DFT results

Within vdW-DF-cx, rhombohedral CdCN2 [R-3m, #166] is found to have a theoretical VBM–CBM gap of 2.3 eV.
Within DFT-HSE06, tetragonal NaAlSe2 [I-42d, #122] is found to have a theoretical VBM–CBM gap of 3.7 eV.
Within DFT (LDA), tetragonal ordered Sc0.25Ga0.5Al0.25N [P-4m2, #115] (under biaxial strain of -2% in the (110) plane) is found to have a theoretical VBM–CBM gap of 2.3 eV.
Within DFT (LDA), MgO [Fm-3m] (+1% uniaxial strain along [001]) is found to have a theoretical VBM–CBM gap of 4.9 eV. Experimentally, unstrained MgO (magnesia, Fm-3m) has a band gap of 7.8 eV.